Computed values

Q: What does MACE-MPA-0 (machine-learned potential) give for the (11-20) facet of TiCoSn (P6_3/mmc) (8.8 Å slab)?
A: The γ_surf is 1.5 J m⁻².